[HSE] Cd3SeS2 [Fdd2], F on Se's site: transition level above valence band (+1/0) = 1.87 eV, transition level below conduction band (+1/0) = 0.02 eV
[r²SCAN] YCu2 [Imma], (001) surface, ending in Y over 2 Cu: tensile surface stress averaged over directions = 1.3 N/m
[r²SCAN] cubic GaP, Zn_Ga-Zn_Ga complex: transition level above valence band (-1/-2) = 0.31 eV
[HSE] F6 O2 Sb1 V1 [P-1]: calculated layer band gap = 5.00 eV
[r²SCAN] Al1 Ge1 Sr1(10-10) [P-6m2], terminated by Al over Ge: work function = 3.9 eV
[DD-RSH-CAM] ZnSnF6 [R-3], F vacancy: transition level above valence band (+1/0) = 7.92 eV, transition level below conduction band (+1/0) = 2.83 eV, transition level above valence band (0/-1) = 8.22 eV, transition level below conduction band (0/-1) = 2.53 eV
[r2SCAN with HSE06 band edges] Al4 Mg2 O18 Si5 [Cccm], P_Si defect, site 4a at 0 0 0.25, in the growth that favours it most: formation energy with Fermi level at valence band top (charge +1) = -3.02 eV, formation energy with Fermi level at valence band top (charge 0) = 2.63 eV, formation energy with Fermi level at valence band top (charge -1) = 7.94 eV
[r2SCAN+rVV10] As1 S2 Sb2 [C2/m]: energy above hull = 0.0 meV/atom, cohesive energy = 3.19 eV/atom, density = 5.18 g/cm³, formation energy with spin-orbit coupling = -0.217 eV/atom; vs experiment: density = 5.21 g/cm³ (pääkkönenite, X-ray density)
[r2SCAN+rVV10 with HSE06 band edges] F5 Ga1 In2 [C2/c], Sn_In defect (remark: further charges may be stable): zero phonon line (hole capture at charge 0) = 2.01 eV, relaxation energy (hole capture at charge 0) = 1.14 eV, mean phonon energy (hole capture at charge 0) = 19 meV, lower bound on the Huang Rhys factor (hole capture at charge 0) = 60.9, classical barrier to nonradiative capture (hole capture at charge 0) = 0.17 eV, emission peak if radiative (hole capture at charge 0) = 0.87 eV
[HSE] zinc-blende Si0.5Ge0.5, Vac_Si-Vac_Si complex, an ordered alloy (remark: v_Si–v_Si(+1) can rearrange into a lower defect; v_Si–v_Si can rearrange into a lower defect; shallow levels aren't counted): highest stable charge = 1 e
[r²SCAN] post-perovskite MgGeO3 [Cmcm], (001) surface, ending in half a plane of MgO over O, from the bulk band edges: electron affinity = 6.1 eV
[r²SCAN] Al2 O9 Y4(1 1 0) [P21/c], terminated by O (out of 3 O) over Y, 2 O (out of 3 O) and O: surface energy = 1.3 J/m2
[r2SCAN with HSE06 band edges] cubic HfV2O7 [Pa-3], Co_Hf defect (remark: further charges may be stable): zero phonon line (electron capture at charge +2) = 3.53 eV, relaxation energy (electron capture at charge +2) = 0.32 eV, emission peak if radiative (electron capture at charge +2) = 3.21 eV, emission width at 300 K (electron capture at charge +2) = 0.30 eV
[HSE] ZrSe3 [P21/m]: calculated layer band gap = 1.31 eV
[r²SCAN] α-Zn2V2O7 [C2/c], (111) surface, ending in O over O, O and ZnV2O: calculated gap at face = 2.62 eV
[r2SCAN+rVV10 with HSE06 band edges] Ca2 Sr1 Te3 [Immm], Vac_Te defect, site 4j at 0.5 0 0.17 (remark: further charges may be stable): transition level above valence band (+2/+1) = 1.09 eV, transition level below conduction band (+2/+1) = 1.24 eV, transition level above valence band (+1/0) = 2.00 eV, transition level below conduction band (+1/0) = 0.33 eV
[r2SCAN with HSE06 band edges] Zn2SiO4 phase III, Vac_Zn defect: unpaired electrons (charge -1) = 1, unpaired electrons (charge -2) = 0.00
[r²SCAN] Ba3 Gd4 O9(0001) [R32], terminated by Gd over 3 O: outer atoms move out from slab middle (Gd) = -0.35 Å
[r2SCAN+rVV10] As2 B1 Rb3(1 1 0) [C2/c], terminated by RbAs over Rb: surface energy = 0.3 J/m2
[r²SCAN] Lu3Cu4Si4 [Immm], (001) surface, ending in half a plane of Lu over 2 Cu and, on the other side, ending in half a plane of Lu over LuSi2: mean surface energy = 1.74 J/m², mean tensile surface stress averaged over directions = 1.0 N/m
[r2SCAN+rVV10] antifluorite Rb2Se [Fm-3m], (110) surface, ending in Rb2Se over Rb2Se, from the bulk band edges: ionization energy = 3.8 eV
[r²SCAN] Hf1 S2(1 1 1) [Fd-3m], terminated by a half-occupied layer of Hf over 4 S, from the bulk band edges: ionization energy = 4.8 eV
[r2SCAN+rVV10] Ag1 As1 In2 S2 [I-4m2]: nearest neighbours (In–S) = 2.51 Å, nearest neighbours (Ag–S) = 2.54 Å, nearest neighbours (In–As) = 2.60 Å
[HSE] ordered Hf0.5Zr0.5O2 [Pc], F_O defect, an ordered alloy: net spin moment (charge +1) = 0 μB, net spin moment (charge 0) = 1 μB, net spin moment (charge -1) = 0 μB
[r²SCAN] α-quartz SiO2 [P3221], Al on Si's site: transition level above valence band (+1/0) = -0.19 eV, transition level above valence band (0/-1) = 0.85 eV
[r²SCAN] beta-TaON [P21/c], (11-1) surface, ending in O over N: outer atoms move out from slab middle (O) = -0.08 Å
[r²SCAN] Ge2 Mg1 Sr1 Zn1(1 0 1) [I-4m2], terminated by Mg over Ge and, on the other side, terminated by Sr over Zn: mean surface energy = 0.85 J/m², mean tensile surface stress averaged over directions = 1.2 N/m
[r2SCAN+rVV10] KGdGeS4 [P21], (001) surface, ending in K over S: surface energy = 0.3 J/m2
[r²SCAN] cubic NiS2, Vac_S (q = 0) defect, S-rich: defect formation energy = 1.7 eV
[HSE] cubic BN, O_N defect (remark: further charges may be stable): transition level above valence band (+1/0) = 5.49 eV, transition level below conduction band (+1/0) = 0.31 eV; vs experiment: BN (h-BN, P63/mmc): defect level below the conduction band = 0.6 eV (for O, donor, O on N site); BN (hexagonal, P63/mmc): defect level below the conduction band = 0.56 eV (for O, donor, O on N site, temperature-dependent resistivity)
[r²SCAN] Ba2 N8 Si5 [Pmn21], self-trapped hole (STH): trapping energy = 0.42 eV, level above valence band = 1.24 eV, distortion energy = 0.82 eV
[r2SCAN+rVV10 with HSE06 band edges] FeOCl-type TiNI, I_N defect, in equilibrium with the phases into which the crystal would decompose (remark: further charges may be stable): formation energy with Fermi level at valence band top (charge +2) = 2.81 eV